First-principles data

[r2SCAN+rVV10, averaged at 300 K] MgCuP (Pnma): mean hole mass = 0.37 mₑ
[a calculation of effective masses (r2SCAN on HSE06's structure, without spin-orbit coupling)] Ba2Si (Pnma): mean hole mass = 0.47 mₑ, density-of-states mass of the electrons = 0.33 mₑ, electron mass in the lightest direction = 0.23 mₑ, electron mass in the heaviest direction = 0.72 mₑ, electrons' distance to the next band at their edge = 0.69 eV, density-of-states mass of the holes = 0.68 mₑ